Calculated properties

formula	case	theory	remark	result
atomic H adsorbed on Si-terminated tetragonal WSi2(112) precovered with 12.9 O per nm²	1.24 nm² cell	rev-vdW-DF2	the surface itself rearranges; may include a further rebuilding of the surface	nearest-neighbour H_ads–W_surf distance 1.76 Å
dicobalt hexacarbonyl tert-butylacetylene adsorbed on bare W(110)	coverage 0.67 per nm², intact	r2SCAN+rVV10	partly dissociated, with a bond stretched by over 18%	shortest interfacial H-W bond, adsorbate H to substrate W 2.15 Å; largest change in d(Co–C) from the free to the adsorbed molecule 2.444 Å; largest Δr(Co–Co) upon adsorption 0.437 Å